Computed values

Calculations on CdSnAs2 [Pmm2] with r²SCAN yield a relative energy E_rel (reference: I-42d ordering) of 24.38 meV/atom.